Compound & System & Theory & Remark & log10 of the forward rate constant from the adsorbed state (s⁻¹) at 250 °C \\
\hline
bare (111) face of copper & reaction Cu(hfac)2 → Cu(hfac)* + hfac* (Cu(hfac)2 = bis(hexafluoroacetylacetonato)copper) at a full inhibitor layer of aniline (bound by aniline → C6H6N* + ½ H2; 5.4 per nm²), less one molecule per cell,, 1.48 nm² cell, gas at 10 Pa & transition-state theory on optB88-vdW//r2SCAN+rVV10 & not checked against measurements; a lower path may exist; crowded by its periodic images; from a constrained structure, not a true saddle; other bonds change too; with estimated vibrations & -36.1 \\